Simulation summary

According to hybrid DFT (HSE06), Ti5NbAl6(001) surface (space group Immm) (11.9 Å film) has a near-Fermi-level density of states (DOS, window half-width ≈ 0.2 eV) of 0.513 states/eV per atom.
At the DFT (r2SCAN) level, ScSb (space group P6_3/mmc) shows a near-Fermi-level density of states (DOS, window half-width ≈ 0.2 eV) of 0.168 states/eV per atom.
At the DFT (PBEsol) level, BaRuIrGe2 (space group I-4m2) shows a near-Fermi-level density of states (DOS, window half-width ≈ 0.4 eV) of 0.399 states/eV per atom.
According to DFT (r2SCAN), Al incorporated on the Fe sublattice (AlFe) in Sr2FeGa3 (space group P6_3/mmc) (1 in 6) (remark: not the ground state; doubtful) has a ΔE_sub of -0.76 eV.
According to DFT (r2SCAN), a film with its surfaces parallel to the (100) planes of Ta4WC5 (about 14 Å thick ({211} on the underlying cubic axes), with V for the outermost Ta) has a total magnetic moment per atom of 0.09 μ_B/atom.
At the hybrid DFT (HSE06) level, V2WFe(110) surface (space group Fm-3m) (8.3 Å film) (remark: doubtful) shows a near-Fermi-level density of states (DOS, window half-width ≈ 0.2 eV) of 0.521 states/eV per atom.
At the optB88-vdW level, Fe incorporated on the Si sublattice (FeSi) in wurtzite-derived ZnSiN2 (1 in 8) shows a net spin magnetic moment per cell of 4 μB and a highest spin moment of any atom of 3.034 μB.
According to hybrid DFT (HSE06), the neutral Ag self-interstitial (Ag_i) in Au12AgZn3 (space group P4/mmm) (32-atom cell) has a near-Fermi-level density of states (DOS, window half-width ≈ 0.4 eV) of 0.217 states/eV per atom.
According to DFT (r2SCAN), Fe4NiIn2 (space group C2/m) has a near-Fermi-level density of states (DOS, window half-width ≈ 0.4 eV) of 0.585 states/eV per atom, a spin polarization near EF of -41.90 % and a highest spin moment of any atom of 2.793 μB.
At the HSE12s level, V4Pt5Pd (space group P4/mmm) shows a near-Fermi-level density of states (DOS, window half-width ≈ 0.4 eV) of 0.492 states/eV per atom.
According to LDA+SOC, FeIr2Rh(110) surface (space group Pmm2) (4.3 Å film) (remark: not the ground state; doubtful: it includes the strain energy of another functional's geometry) has a γ_surf of 2.62 J m⁻².
According to DFT (PBEsol), the (100) surface of BaAu3Ge (space group I4mm) (9.5 Å film) has a near-Fermi-level density of states (DOS, window half-width ≈ 0.2 eV) of 0.526 states/eV per atom.
At the MS-B86bl level, ZrNb3CN3(11-20) surface (space group P3m1) (7.6 Å film) (remark: doubtful: it includes the strain energy of another functional's geometry) shows a γ_surf of 2.65 J m⁻².
According to DFT (r2SCAN), Ti incorporated on the In sublattice (TiIn) in InAl3PAs3 (space group R3m) (1 in 4) has a net spin magnetic moment per cell of 1 μB and a highest spin moment of any atom of 0.772 μB.
At the HSE12+SOC level, Na2ThF6 (space group P-31m) shows an electron effective mass of 0.57 m_0.
According to hybrid DFT (HSE06), Pt incorporated on the Hg sublattice (PtHg) in cinnabar-type HgSe (1 in 12) (remark: doubtful: it includes the strain energy of another functional's geometry) has a ΔE_sub of 0.88 eV.
At the DFT (PBEsol) level, Ba2TeH2 (space group I4/mmm) (remark: without LO-TO splitting) shows a highest Γ-point phonon frequency of 793 cm⁻¹.
According to optPBE-vdW, Nb incorporated on the Ti sublattice (NbTi) in TiCoSi (space group P-62m) (1 in 9) (remark: doubtful: the average over energy may be far from the value at the Fermi level itself, and can even change the other way) has a near-Fermi-level density of states (DOS, window half-width ≈ 0.4 eV) of 0.749 states/eV per atom.
According to MACE-MPA-0 (machine-learned potential), MnSn4TeSe4 (space group I4/m) has an isotropic shear modulus μ (Hill approximation) of 10.91 GPa, a VRH Young's modulus of 29.76 GPa, a highest Γ-point phonon frequency of the simulation cell of 137.6 cm⁻¹, an energy of mixing ΔE_mix (reference states: MnSn4Te5 and MnSn4Se5, both in space group I4) of 6.448 meV atom⁻¹ and a polycrystalline Poisson's ratio ν (Hill average) of 0.364.
At the DFT (LDA) level, HfTi3In2Al2 (space group I4mm) (remark: doubtful: it includes the strain energy of another functional's geometry) shows a formation energy per atom of -0.32 eV/atom.
According to hybrid DFT (HSE06), a neutral H interstitial defect (H_i) in BaCuZnAl (space group R3m) (32-atom cell) has a near-Fermi-level density of states (DOS, window half-width ≈ 0.4 eV) of 0.392 states/eV per atom.
According to hybrid DFT (HSE06), ordered AgCl0.5Br0.5(110) surface (space group I-42d) (6.4 Å film) has a calculated minimum vertical band gap of 3.119 eV.
According to DFT (PBEsol), Fr2VOF5(100) surface (space group I4mm) (9.5 Å film) (remark: doubtful: the cell isn't fully relaxed) has an electron affinity χ of 4.74 eV.
At the N12 level, a neutral vanadium-on-Mo antisite in V2MoCr (space group P4/mmm) (32-atom cell) shows a near-Fermi-level density of states (DOS, window half-width ≈ 0.4 eV) of 1.026 states/eV per atom.